{"compound": "calcium gallium oxide CaGa2O4", "space_group": "Cmcm", "method": "r2SCAN", "lowest optical phonon at the zone centre (negative if imaginary) [cm⁻¹]": -38.93, "mean electronic relative permittivity": 4.051, "long-wavelength refractive index (mean over directions)": 2.013, "expt.": "CaGa2O4 (phase not stated): refractive index = 1.751 (at 589 nm, least principal value)"}
{"compound": "Ba4SSe3", "space_group": "Cmmm", "method": "PET-OMAD-S+D3(BJ) (machine-learned potential)", "lowest optical phonon at the zone centre (negative if imaginary) [cm⁻¹]": 48.41}